Calculated properties

[HSE06+D3] claudetite (As2O3) (P21/c): computed band gap = 5.04 eV [measured: band gap = 4.0 eV (monoclinic)]